Computed values

With r2SCAN, we obtain for cubic K₂SBr₆ [Fm-3m] a mean electron effective mass of 0.34 m_e.

Calculations on a neutral Rh-on-Zn antisite in LaRh2Zn3 [P6/mmm] (36-atom cell) with r2SCAN yield a mean outward shift of the defect site's first shell of neighbours of 0.028 Å and a largest shift of a host atom of 0.116 Å.

Calculations on the monoclinic CaPSe₃ (1 1 0) surface [P2₁/c] (9.0-Å-thick slab) with vdW-DF2 (remark: doubtful: it includes the strain energy of another functional's geometry) yield a surface energy of 0.47 J/m2.

With HSE06, we obtain for cubic Rh₃MgB [Pm-3m] a Poisson's ratio (Hill average) of 0.260.

With LDA, we obtain for the trigonal CuNi₂Co₂ (10-10) surface [P-3m1] (8.5-Å-thick slab) a net magnetic moment of 0.90 μB/atom.

Calculations on As substituting for Se (site 6 of 7) in monoclinic MoW₃SSe₇ [Pm] (1-in-14 replacement) with LDA (remark: doubtful: it includes the strain energy of another functional's geometry) yield a substitution energy of 1.49 eV.

Calculations on the tetragonal Pt₂YBa (1 1 0) surface [P4/mmm] (7.5-Å-thick slab) with HSE12 (remark: doubtful) yield a density of states within about 0.2 eV of the Fermi level of 0.320 states/eV per atom.

Calculations on a neutral N vacancy (site 4 of 4) in monoclinic GaIn₆ScN₈ [C2/m] (32-atom supercell, referenced to the pure elements) with r²SCAN+D3(BJ)-ATM (remark: doubtful: it includes the strain energy of another functional's geometry) yield a formation energy of 2.07 eV.

Calculations on neutral antisite vanadium on the Cu sublattice in cubic CuV₃ [Pm-3n] (32-atom supercell) with r2SCAN yield a density of states within about 0.4 eV of the Fermi level of 1.085 states/eV per atom, a spin polarisation near the Fermi level of 11.40 %, a net spin moment of the cell of 9.93 μB and a largest spin moment on one atom of 0.508 μB.

Calculations on Ir substituting for Ga in zinc-blende GaN [F-43m] (1-in-16 replacement) with r2SCAN (remark: doubtful) yield a largest spin moment on one atom of 0.904 μB.

With HSEsol, we obtain for the (110) surface of MgPtCuIn [F-43m] (11.2 Å film) a density of states within about 0.2 eV of the Fermi level of 0.292 states/eV per atom.

With MACE-MPA-0 (machine-learned potential), we obtain for monoclinic Ti₅N [C2/c] a formation energy of -0.65 eV/atom.